Calculated properties

* FeCoPd4 [Cm]: GGA-PBEsol net magnetization 1.05 μB per atom
* CoNiGeSi [P21], (100) surface, 9.1 Å film: SevenNet-l3i5 (machine-learned potential) surface energy 0.71 J/m2
* Li2NbO6Ta [Amm2], neutral vacant lithium site (Va_Li), 30-atom cell, μ_i = μ_i(pure element): PET-OMat-S (machine-learned potential) formation energy E_f 4.51 eV
* TiSiO4 (titanium orthosilicate) [Cmmm]: GGA-PBEsol cell parameter a 6.239 angstrom, cell length b 6.296 angstrom, c 2.783 angstrom
* AsSSbTe2, neutral antimony-on-tellurium antisite (Sb_Te) (3-fold site) in a sheet, 35-atom simulation cell, biaxially strained in-plane by +1.6%, relative to the pure elements: PET-OMat-S (machine-learned potential) formation energy E_f 0.06 eV
* Cs2O12SrV4 [P4/mmm], neutral vacant cesium site (Va_Cs), 38-atom simulation cell: GGA-PBE average outward movement of the atoms coordinating the defect site 0.045 angstrom, maximum atomic displacement in the host lattice 0.116 angstrom
* marcasite-type RuP2 [Pnnm], neutral P vacancy, 24-atom cell: GGA-PBE (remark: doubtful) total magnetic moment per cell 0.316 μB, highest spin moment of any atom 0.040 μB
* BC8 carbon (001) surface, film thickness: 4.5 Å, termination: H: HSE06@PBE computed bandgap energy 3.65 eV; vs measured: bulk C (diamond, Fd-3m): band gap 5.47 eV (300 K)
* GeSb2SeTe3 [Cm]: r2SCAN+rVV10 computed bandgap energy 0.24 eV
* NbAs2 (niobium diarsenide) [C2/m]: GGA-PBE (remark: doubtful: it includes the strain energy of another functional's geometry) E_f -0.53 eV atom⁻¹
* ScIn3Al2N6 [Cm]: GGA-PBE atomic volume 14.1 Å³/atom
* Al (aluminum) [Fm-3m], (111) surface plane, 11.6 Å slab: GGA-PBEsol DOS near E_F (about ±0.2 eV) 0.428 states/eV per atom
* OP2Si2 [Cmc2_1]: SevenNet-0 (machine-learned potential) Hill-averaged shear modulus G_H 21.10 GPa, aggregate Young's modulus Y (VRH) 50.78 GPa
* LaSi2TaO8 [I-4m2], (100) surface, 6.9 Å film: GGA-PBEsol average nearest-neighbor distance 1.733 angstrom, film thickness measured between the outermost atomic centers 6.030 angstrom, minimum nearest-neighbour distance 1.584 angstrom
* Hf2S4Se2Zr [C2/m], nanosheet, number of layers: 1: PBE+D3(BJ) computed minimum direct band gap 0.893 eV
* HfGeO4 [Cmmm], N substituting for O (next to 1 Ge and 2 Hf), 25% N: DFT-LDA total magnetic moment per cell 0.993 μB, highest spin moment of any atom 0.484 μB
* SnSi3 [P-6m2]: LAK (remark: doubtful) DOS near E_F (about ±0.4 eV) 0.061 states/eV per atom
* In2GaAl2P5 [Cm], neutral P-on-In antisite (site 2 of 2), 30-atom cell: GGA-PBEsol average outward movement of the atoms coordinating the defect site -0.089 angstrom, maximum atomic displacement in the host lattice 0.223 angstrom
* YP (yttrium monophosphide) [Fm-3m], (001) surface plane, 5.6 Å slab: GGA-PBE computed bandgap energy 0.00 eV; vs measured: bulk YP (Fm-3m): band gap 1.0 eV
* ScAlN2 [P4/mmm], (110) surface, 15.0 Å film: GGA-PBEsol valence band maximum below the vacuum level 3.67 eV
* Ga2AlAs3 [P63mc], In substituting for Ga (site 2 of 2), 1 in 12: r2SCAN meta-GGA ΔE_sub 0.25 eV
* Mg2BiSb3O12 [Cmm2]: GGA-PBEsol atomic volume 11.7 Å³/atom
* PdRu3 (111) surface [Pm-3m], 17.5 Å slab: r2SCAN+rVV10 DOS near E_F (about ±0.2 eV) 1.180 states/eV per atom
* Cu3Au-type NaPb3 (111) surface, 16.8 Å slab: revPBE+D3(BJ) (remark: doubtful: it includes the strain energy of another functional's geometry) surface energy 0.74 J/m2
* V [Im-3m], (110) surface, 8.4 Å film: GGA-PBE (remark: doubtful: it includes the strain energy of another functional's geometry) surface energy 2.41 J/m2; vs measured: V (bcc, Im-3m): mean surface energy 2.5 J/m²
* CdNiPt2 (010) surface [C2/m], 8.3 Å slab: PET-OMat-S (machine-learned potential) surface energy 1.50 J/m2
* Ge2NbSi2Ti [C2]: GGA-PBEsol DOS near E_F (about ±0.2 eV) 0.292 states/eV per atom
* CrOCl (chromium(III) oxychloride) [Pmmn], nanosheet, number of layers: 1: rev-vdW-DF2 conduction band minimum below the vacuum level 5.15 eV
* As3Ga3In2N2 [Imm2]: MACE-MPA-0 (machine-learned potential) atomic volume 20.2 Å³/atom
* ε-indium monoselenide, neutral vacant selenium site (Va_Se) (site 2 of 2), supercell size: 32 atoms, chemical potential limit: Se-rich: PBE+D3(BJ) formation energy E_f 2.34 eV
* Lu3ScS4 [Pm-3m], neutral Sc vacancy, 32-atom cell, from the pure elements: r2SCAN+SOC (remark: doubtful: it includes the strain energy of another functional's geometry) formation energy E_f 0.22 eV
* Ga4AlP5 [R3m], (11-20) surface, 7.6 Å film: DFT-LDA valence band maximum below the vacuum level 5.59 eV